Crystal; Symmetry; Case; Theory; Remark; Work function [eV]
NbPd2 intermetallic; #139; (110) surface plane, 9.4 Å film; HSEsol; -; 4.8
Au2CaCuIn3Y2(110) surface; #38; 7.1 Å film; DFT-PBEsol; -; 3.4
Nb8V2Mo intermetallic; #12; (100) surface plane, 15.1 Å film; DFT (r2SCAN); -; 4.0
AsIn2Sb(100) surface; #129; 8.5 Å film; HISS; -; 4.6
CaCu2Al intermetallic; -; (11-20) film, about 10 Å thick, with Si for the outermost Al; DFT-PBEsol; -; 3.7
Sr2Au2Bi intermetallic; -; (110) film, about 14 Å thick (on the ordered crystal's own axes), with Ca for the outermost Sr; hybrid DFT (HSE06); doubtful; 3.0
Fe3CoNi intermetallic; -; (11-20) film, about 7 Å thick, with Mn for the outermost Fe; DFT-PBEsol; -; 4.0
TiMnSb (titanium manganese antimonide); #62; (010) surface plane, 3.8 Å film; DFT (LDA); doubtful; 4.1
Ti4In2C; I41/amd; (001) surface, 12.7 Å film; DFT (r2SCAN); -; 4.1
CaMgNi2In4; Amm2; (010) surface, 4.2 Å film; r2SCAN+rVV10; -; 3.5
CN2Nb2Ti(110) surface; #139; 4.3 Å film; HISS; -; 2.8
Sc2WBiO8; Cmmm; (010) surface, 10.3 Å film; hybrid DFT (HSE06); -; 6.1
TaWReS6 (tantalum tungsten rhenium sulfide); -; As_S (next to 1 Re and 2 W) in a sheet, 1 in 30; rev-vdW-DF2; -; 5.8
SrMgHfPt2; I-4m2; (100) surface, 8.7 Å film; TM; -; 3.4
Ba2Pt intermetallic; #166; (11-20) surface plane, 6.8 Å film; WC; -; 2.3
NbSeSi; #129; sheet, 1 layer; OFR2; doubtful; 4.5
RhCu2Al3 intermetallic; #123; (101) surface plane, 11.4 Å film; hybrid DFT (HSE06); -; 4.3
Sb2TeY3; -; (10-10) film, about 11 Å thick ({211} on the underlying cubic axes), with Lu for the outermost Y; HISS; -; 4.3
ZrTi2In5 intermetallic; #139; (100) surface plane, 6.4 Å film; HSEsol; -; 4.2
Sr3RuC4 (strontium ruthenium carbide); #12; (010) surface plane, 7.5 Å film; r2SCAN+SOC; -; 2.5
Mg2YAg; F-43m; (110) surface, 7.4 Å film; DFT (r2SCAN); -; 3.6
Ta3WMn2 intermetallic; -; (101) film, about 12 Å thick ({310} on the underlying cubic axes), with Cr for the outermost Mn; DFT (r2SCAN); doubtful; 4.1
Sr5Ca intermetallic; #59; (010) surface plane, 6.2 Å film; rev-vdW-DF2; -; 2.5
MnCo4Ni4; I4/mmm; (100) surface, 14.8 Å film; DFT (r2SCAN); -; 4.4